Task: estimate the hybrid DFT (HSE06) result for Na on the In site (Na(In)) in bixbyite indium oxide (charge -1, spin 1/2, on the In site with 6 O at a mean 2.18 Å, about C1 symmetry, nucleus: Na with 6 O at 2.29 to 2.48 Å, part of the defect, 2.48 Å from the atom with the most spin) (remark: this charge is never the stable one).
Answer: ²³Na nuclear quadrupole coupling constant 3.36 MHz, EFG asymmetry parameter η 0.37 and Voronoi atomic spin population ρ 0.002 electrons